First-principles data

compound, symmetry, case, theory, remark, result
tetragonal hafnium silicate (HfSiO₄), I4₁/amd, "copper-on-hafnium substitution, total spin moment of 1 μB in the -2 charge state and 0 μB in the -3 charge state", DD-r²SCAN, "such barriers missed their lab check, and real ones can be far lower", classical capture barrier from the configuration-coordinate curves (electron capture at charge -2) 0.37 eV; Marcus capture barrier (electron capture at charge -2) 0.34 eV
monoclinic HfO2, P21/c, "interstitial H next to interstitial O, net spin 1 μB at charge -2 and 0 μB at charge -3, in a metastable form at charge -2", DD-r²SCAN, "one charge is never the lowest (negative U); the pair isn't bound at some charges; such barriers missed their lab check, and real ones can be far lower", classical capture barrier from the configuration-coordinate curves (electron capture at charge -2) 0.16 eV; Marcus capture barrier (electron capture at charge -2) 0.26 eV
monoclinic IGZO (InGaZnO₄), P2/m, "aluminum–vacancy complex (Al_Ga–V_Ga), no cation disorder, net spin moment per supercell 1 μB in charge state 0 and 0 μB in charge state -1", HISS, "one charge is never the lowest (negative U); from an extrapolated curve; such barriers missed their lab check, and real ones can be far lower", classical capture barrier from the configuration-coordinate curves (hole capture at charge -1) 0.14 eV
zinc oxide (ZnO), -, "molybdenum-on-zinc substitution, total spin moment of 1 μB in the +3 charge state and 2 μB in the +2 charge state", DFT-r2SCAN, "from an extrapolated curve; such barriers missed their lab check, and real ones can be far lower", classical capture barrier from the configuration-coordinate curves (electron capture at charge +3) 0.00 eV; Marcus capture barrier (electron capture at charge +3) 0.00 eV; Marcus capture barrier (hole capture at charge +2) 0.08 eV
β-gallium oxide, -, "lead-on-gallium substitution, gallium site having 6 oxygen neighbours, mean distance 2.00 Å, excess of spin-up over spin-down worth 1 μB at charge 0 and 0 μB at charge -1", HISS, "one charge is never the lowest (negative U); such barriers missed their lab check, and real ones can be far lower", classical capture barrier from the configuration-coordinate curves (electron capture at charge 0) 0.01 eV; Marcus capture barrier (electron capture at charge 0) 0.01 eV
hexagonal lanthanum oxide, P-3m1, "titanium-on-lanthanum substitution, total spin moment of 0 μB in the -1 charge state and 1 μB in the -2 charge state", DFT-HSE06, "the spin is unsure; a lower electronic state was found; such barriers missed their lab check, and real ones can be far lower", classical capture barrier from the configuration-coordinate curves (electron capture at charge -1) 0.09 eV; Marcus capture barrier (electron capture at charge -1) 0.09 eV
diamond cubic Si, Fd-3m, "Pt on Si's site next to interstitial Li, net spin 1 μB at charge 0 and 2 μB at charge -1", HISS, "the spin is unsure; from an extrapolated curve; such barriers missed their lab check, and real ones can be far lower", classical capture barrier from the configuration-coordinate curves (hole capture at charge -1) 1.48 eV
magnesium oxide (MgO), -, "boron-on-magnesium substitution, total spin moment of 0 μB in the +1 charge state and 1 μB in the 0 charge state", DFT-HSE06, "such barriers missed their lab check, and real ones can be far lower", classical capture barrier from the configuration-coordinate curves (hole capture at charge 0) 2.37 eV
alpha-Al2O3, R-3c, "C on Al's site, net spin 2 μB at charge +3 and 1 μB at charge +2", DFT-HSE06, "such barriers missed their lab check, and real ones can be far lower", classical capture barrier from the configuration-coordinate curves (hole capture at charge +2) 0.21 eV
ordered Hf₀.₅Zr₀.₅O₂, Pc, "rhodium-on-hafnium substitution, total spin moment of 2 μB in the +1 charge state and 1 μB in the 0 charge state", DFT-HSE06, "the host also self-traps holes; from an extrapolated curve; such barriers missed their lab check, and real ones can be far lower", classical capture barrier from the configuration-coordinate curves (hole capture at charge 0) 0.01 eV
cubic Sc2O3, Ia-3, "Al on Sc's site, on the Sc site with 6 O neighbours at a mean 2.12 Å, net spin 0 μB at charge 0 and 1 μB at charge -1", DD-r²SCAN, "from an extrapolated curve; such barriers missed their lab check, and real ones can be far lower", classical capture barrier from the configuration-coordinate curves (electron capture at charge 0) 0.11 eV; Marcus capture barrier (electron capture at charge 0) 0.11 eV
CuAu-I ordered In₀.₅Ga₀.₅As, P-4m2, "silver-on-gallium substitution, total spin moment of 0 μB in the 0 charge state and 1 μB in the -1 charge state", DD-r²SCAN, "the spin is unsure; such barriers missed their lab check, and real ones can be far lower", classical capture barrier from the configuration-coordinate curves (electron capture at charge 0) 0.76 eV; Marcus capture barrier (electron capture at charge 0) 1.02 eV; classical capture barrier from the configuration-coordinate curves (hole capture at charge -1) 0.12 eV; Marcus capture barrier (hole capture at charge -1) 0.09 eV
4H-silicon carbide, P6₃mc, "chlorine–carbon complex (Cl_C–Cᵢ), C(h) site, total magnetization 0 μ_B (q = +1) and 1 μ_B (q = 0), metastable structure at q = +1", DFT-HSE06, "it has rearranged away from the named sites; from an extrapolated curve; such barriers missed their lab check, and real ones can be far lower", classical capture barrier from the configuration-coordinate curves (electron capture at charge +1) 0.07 eV
rutile (titanium dioxide), -, "iron-on-titanium substitution, total spin moment of 3 μB in the +1 charge state and 4 μB in the 0 charge state", DD-r²SCAN, "one charge is never the lowest (negative U); the spin is unsure; depends on the cell's size; the host also self-traps holes; from an extrapolated curve; such barriers missed their lab check, and real ones can be far lower", classical capture barrier from the configuration-coordinate curves (hole capture at charge 0) 0.07 eV; Marcus capture barrier (hole capture at charge 0) 0.08 eV
wurtzite GaN, P63mc, "Al on Ga's site next to a vacancy of Ga, net spin 1 μB at charge -2 and 0 μB at charge -3", HISS, "from an extrapolated curve; such barriers missed their lab check, and real ones can be far lower", classical capture barrier from the configuration-coordinate curves (hole capture at charge -3) 1.92 eV
beta-silicon nitride, -, "vacancy–hydrogen complex (V_Si–Hᵢ), μ_tot(q = -1) = 0 μB, μ_tot(q = -2) = 1 μB, q = -1 in a metastable atomic configuration", DFT-r2SCAN, "a lower electronic state was found; one charge is never the lowest (negative U); such barriers missed their lab check, and real ones can be far lower", classical capture barrier from the configuration-coordinate curves (hole capture at charge -2) 0.10 eV; Marcus capture barrier (hole capture at charge -2) 0.10 eV
germanium (Ge), -, "aluminum–gallium complex (Al_Ge–Ga_Ge), total spin moment of 1 μB in the -1 charge state and 0 μB in the -2 charge state", DFT-HSE06, "the pair isn't bound at some charges; the carrier changes its orbital on the way; from an extrapolated curve; such barriers missed their lab check, and real ones can be far lower", classical capture barrier from the configuration-coordinate curves (electron capture at charge -1) 0.16 eV; Marcus capture barrier (electron capture at charge -1) 0.27 eV; Marcus capture barrier (hole capture at charge -2) 0.03 eV
monoclinic zirconia, P2₁/c, "palladium-on-zirconium substitution, total spin moment of 0 μB in the -2 charge state and 1 μB in the -3 charge state", HISS, "such barriers missed their lab check, and real ones can be far lower", classical capture barrier from the configuration-coordinate curves (electron capture at charge -2) 0.00 eV; Marcus capture barrier (electron capture at charge -2) 0.00 eV
gallium arsenide (GaAs), -, "tellurium–vacancy complex (Te_As–V_As), total spin moment of 0 μB in the +2 charge state and 1 μB in the +1 charge state", DD-r²SCAN, "one charge is never the lowest (negative U); one vibration describes it poorly; from an extrapolated curve; such barriers missed their lab check, and real ones can be far lower", classical capture barrier from the configuration-coordinate curves (electron capture at charge +2) 0.08 eV
aluminum nitride (AlN), -, "gold-on-aluminum substitution, total spin moment of 1 μB in the -1 charge state and 0 μB in the -2 charge state", DD-r²SCAN, "the carrier changes its orbital on the way; from an extrapolated curve; such barriers missed their lab check, and real ones can be far lower", classical capture barrier from the configuration-coordinate curves (hole capture at charge -2) 2.02 eV
bixbyite In2O3, Ia-3, "N on O's site, net spin 1 μB at charge +2 and 0 μB at charge +1", DD-r²SCAN, "one charge is never the lowest (negative U); the host also self-traps holes; such barriers missed their lab check, and real ones can be far lower", classical capture barrier from the configuration-coordinate curves (hole capture at charge +1) 0.16 eV; Marcus capture barrier (hole capture at charge +1) 0.09 eV
indium phosphide (InP), -, "sodium-on-indium substitution, total spin moment of 0 μB in the 0 charge state and 1 μB in the -1 charge state", DFT-r2SCAN, "the spin is unsure; one vibration describes it poorly; one charge would lose its carrier to a band; from an extrapolated curve; such barriers missed their lab check, and real ones can be far lower", classical capture barrier from the configuration-coordinate curves (hole capture at charge -1) 0.47 eV
alpha-calcium fluoride, -, "fluorine self-interstitial, total spin moment of 0 μB in the +1 charge state and 1 μB in the 0 charge state", DFT-HSE06, "the spin is unsure; may be a broken-symmetry spin state; one vibration describes it poorly; such barriers missed their lab check, and real ones can be far lower", classical capture barrier from the configuration-coordinate curves (hole capture at charge 0) 0.24 eV; Marcus capture barrier (hole capture at charge 0) 0.22 eV
orthorhombic disilicon dinitride oxide (Si₂N₂O), Cmc2₁, "nickel-on-silicon substitution, total spin moment of 5 μB in the +1 charge state and 4 μB in the 0 charge state", DFT-HSE06, "the spin is unsure; such barriers missed their lab check, and real ones can be far lower", classical capture barrier from the configuration-coordinate curves (hole capture at charge 0) 0.03 eV; Marcus capture barrier (hole capture at charge 0) 0.03 eV